First-principles data

## trigonal Hg5CdS3Se3 in P3m1
DFT-r2SCAN results
mass per unit volume: 7.211 g/cm^3
mean nearest-neighbour distance: 2.602 angstrom
a-axis lattice constant: 4.283 angstrom
c: 21.00 angstrom
average Cd-site bond length (4 nearest neighbors): 2.619 angstrom